Calculations on the gas-phase dissociation SnMe(OMe)⁺ → Sn(OMe) + CH3⁺ with ωB97M-V//ωB97X-D3(BJ) (remark: not checked against measurements) yield a dissociation energy at 0 K of 4.14 eV.

Calculations on the reaction Ru(Me-amd)2(CO)2(g) + SiH3CH3(g) → RuSi(s) + 2 CH3NCCH2(g) + 2 HCN(g) + 2 CO(g) + 4 H2(g) + CH4(g) (Me-amd: N,N'-dimethylacetamidinate) with CCSD(T) with measured sublimation enthalpies and rev-vdW-DF2's formation energy of the solid yield a Δ_rH(298 K) of 5.41 eV.